r2SCAN+rVV10 run on a free-standing (-111) film of 6 cation layers cut from monoclinic (P21/c) Hf0.5Zr0.5O2, Hf and Zr in alternate planes, with 2 H2O taken up on each face, doped with 2 Y for Hf and 1 O vacancy per 44 Å² cell, dopants in the outermost cation layer at the face with the higher vacuum level before doping (remark: this method missed its lab check) finished: energy change on moving Y from the middle of the film to this layer (negative if favorable) = -0.928 eV per Y